DFT results

W(110) (clean surface), reaction MoCl5 → MoCl4* + Cl* at a full inhibitor layer of dichlorodimethylsilane (bound by SiMe2Cl2 → SiC2H6* + 2 Cl*; 2.0 per nm²), less one molecule per cell,, 1.48 nm² cell, gas at 10 Pa; transition-state theory on r²SCAN+rVV10 (remark: not checked against measurements; from a constrained structure, not a true saddle; the inhibitors move aside, over an unknown barrier; with estimated vibrations); log10(A / s⁻¹) for the reaction from the adsorbed state at 400 °C: 13.2; lg(k/s⁻¹) for the reaction starting from the adsorbed state, 400 °C: 10.7
Ru(0001) (clean surface), reaction Hf(OtBu)4 → Hf(OtBu)3* + OtBu* (Hf(OtBu)4 = tetrakis(tert-butoxo)hafnium) at a full inhibitor layer of trimethoxy(propyl)silane (bound by Si(nPr)(OMe)3 → SiC6H15O3* + ½ H2; 1.9 per nm²), less one molecule per cell,, 1.57 nm² cell, gas at 10 Pa; transition-state theory on r²SCAN+rVV10 (remark: not checked against measurements; with estimated vibrations); log10(A / s⁻¹) for the reaction from the adsorbed state at 250 °C: 11.8; lg(k/s⁻¹) for the reaction starting from the adsorbed state, 250 °C: -6.1
a-Al2O3 (7.2 OH/nm²), reaction O-[C3H9Si]* + Mo(NtBu)2(NMe2)2 → O-Mo(NtBu)2(NMe2)* + [C3H9Si]NMe2 (Mo(NtBu)2(NMe2)2 = bis(tert-butylimido)bis(dimethylamido)molybdenum) at a full inhibitor layer of (dimethylamino)trimethylsilane (bound by SiMe3(NMe2) + H* → SiC3H9* + C2H7N; 2.7 per nm²), less one molecule per cell,, 1.11 nm² cell, gas at 10 Pa; transition-state theory on r²SCAN+rVV10 (remark: not checked against measurements; crowded by its periodic images; one patch of a glass that a learned potential made; the slab has a lower form; with estimated vibrations); log10(A / s⁻¹) for the reaction from the adsorbed state at 250 °C: 10.2; lg(k/s⁻¹) for the reaction starting from the adsorbed state, 250 °C: -5.8
a-SiO2 (4.1 OH/nm²), reaction phenol → OPh* + H* (by O-H scission, opening one of the surface's Si-O bonds), 1.45 nm² cell, gas at 10 Pa; transition-state theory on r²SCAN+rVV10 (remark: this method missed its lab check on sticking probabilities; a lower path may exist; one patch of a glass that a learned potential made; the adsorbed and transition states count from slightly different forms of the surface; the slab has a lower form; with estimated vibrations); log10(A / s⁻¹) for the reaction from the adsorbed state at 250 °C: 13.3; lg(k/s⁻¹) for the reaction starting from the adsorbed state, 250 °C: -1.1
Cu(111) (clean surface), reaction HfCp(NMe2)3 → Hf(C5H5)(NMe2)2* + NMe2* (HfCp(NMe2)3 = (cyclopentadienyl)tris(dimethylamido)hafnium) at a full inhibitor layer of 1,2,4-triazole (bound by triazole → C2H2N3* + ½ H2; 5.4 per nm²), 1.48 nm² cell, gas at 10 Pa; transition-state theory on r²SCAN+rVV10 (remark: not checked against measurements; a lower path may exist; an unconfirmed saddle; the inhibitors move aside, over an unknown barrier; with estimated vibrations); log10(A / s⁻¹) for the reaction from the adsorbed state at 250 °C: 10.2; lg(k/s⁻¹) for the reaction starting from the adsorbed state, 250 °C: -13.9
pristine TiN(100), reaction [CH3O]* + Mo(PhEt)2 → [CH3O]Mo(PhEt)* + PhEt (Mo(PhEt)2 = bis(ethylbenzene)molybdenum) at a full inhibitor layer of trimethoxy(propyl)silane (bound by Si(nPr)(OMe)3 → SiC5H13O2* + CH3O*; 1.7 per nm²), less one molecule per cell,, 1.78 nm² cell, gas at 10 Pa; transition-state theory on r²SCAN+rVV10 (remark: not checked against measurements; from a constrained structure, not a true saddle; its electronic state is in doubt; with estimated vibrations); log10(A / s⁻¹) for the reaction from the adsorbed state at 250 °C: 12.8; lg(k/s⁻¹) for the reaction starting from the adsorbed state, 250 °C: -10.7
Mo(110) (clean surface), reaction Ru(tmm)(CO)3 → Ru(tmm)(CO)3* (between the inhibitors; Ru(tmm)(CO)3 = tricarbonyl(trimethylenemethane)ruthenium) at a full inhibitor layer of bis(dimethylamino)dimethylsilane (bound by SiMe2(NMe2)2 → SiC6H17N2* + ½ H2; 2.0 per nm²), 1.54 nm² cell, gas at 10 Pa; transition-state theory on r²SCAN+rVV10 (remark: not checked against measurements; from a constrained structure, not a true saddle; the inhibitors move aside, over an unknown barrier; the top may be a constrained point on the way into the layer; with estimated vibrations); log10(A / s⁻¹) for the reaction from the adsorbed state at 250 °C: 11.0; lg(k/s⁻¹) for the reaction starting from the adsorbed state, 250 °C: 10.7
(0001) surface of wurtzite CoO bearing 5.7 bridging OH groups per square nanometre, representing cobalt native oxide, reaction Ru(tmm)(CO)3 → C7H5O3Ru* + H* (by C-H scission, and then H2O leaves to the gas; Ru(tmm)(CO)3 = tricarbonyl(trimethylenemethane)ruthenium) at a full inhibitor layer of acetylacetone (enol) (bound by Hacac + OH* → C5H7O2* + H2O; 2.8 per nm²), 1.40 nm² cell, gas at 10 Pa; transition-state theory on r²SCAN+rVV10 (remark: not checked against measurements; with estimated vibrations); log10(A / s⁻¹) for the reaction from the adsorbed state at 250 °C: 12.9; lg(k/s⁻¹) for the reaction starting from the adsorbed state, 250 °C: -6.3
a-HfO2 (6.7 OH/nm²), reaction O-[C3H9Si]* + MoCl5 → O-MoCl4* + [C3H9Si]Cl at a full inhibitor layer of (dimethylamino)trimethylsilane (bound by SiMe3(NMe2) + H* → SiC3H9* + C2H7N; 2.5 per nm²), less one molecule per cell,, 1.19 nm² cell, gas at 10 Pa; transition-state theory on r²SCAN+rVV10 (remark: not checked against measurements; one patch of a glass that a learned potential made; other bonds change too; with estimated vibrations); log10(A / s⁻¹) for the reaction from the adsorbed state at 400 °C: 13.2; lg(k/s⁻¹) for the reaction starting from the adsorbed state, 400 °C: -5.3
a-Si3N4 slab terminated by NH2 (4.3 nm⁻²) and NH (4.3 nm⁻²), reaction [C2H2N3]* + MoO2Cl2 → Cl* + [C2H2N3]MoO2Cl at a full inhibitor layer of 1,2,4-triazole (bound by triazole + NH2* → C2H2N3* + NH3; 3.4 per nm²), 1.16 nm² cell, gas at 10 Pa; transition-state theory on r²SCAN+rVV10 (remark: not checked against measurements; an unconfirmed saddle; its edge-sharing tetrahedra may be unusually reactive; one patch of a glass that a learned potential made; the slab has a lower form; with estimated vibrations); log10(A / s⁻¹) for the reaction from the adsorbed state at 400 °C: 13.2; lg(k/s⁻¹) for the reaction starting from the adsorbed state, 400 °C: -1.0
(110) face of silicon in which every outermost atom carries one hydrogen atom, reaction Si-H* + SiH3Cl → Si-SiH3* + HCl, 1.25 nm² cell, gas at 10 Pa; transition-state theory on r²SCAN+rVV10 (remark: this method missed its lab check on sticking probabilities; with estimated vibrations); log10(A / s⁻¹) for the reaction from the adsorbed state at 250 °C: 11.4; lg(k/s⁻¹) for the reaction starting from the adsorbed state, 250 °C: -9.9